compound; symmetry; functional; remark; highest-frequency Γ mode without LO–TO splitting [cm^-1]
Y2SiBr2; R-3m; rVV10; without LO-TO splitting; 323